DFT-r2SCAN predicts that Sr4In2Ga (10-11) (R-3m) (thickness t = 9.5 Å) has a calculated band gap of 0.0 eV.